Compound & Space group & Case & Theory & a-axis length [angstrom] & Lattice constant b [angstrom] & c-axis length [angstrom] & Crystal density [g/cm³] & Average distance from each atom to its closest neighbor [angstrom] & Shortest center-to-vertex distance in the As coordination polyhedron [angstrom] \\
\hline
orthorhombic Ga2AlAs3 & Imm2, #44 & -0.8% strain applied along the [010] axis & DFT (PBEsol) & 4.026 & 11.97 & 5.705 & 4.724 & 2.456 & 2.454 \\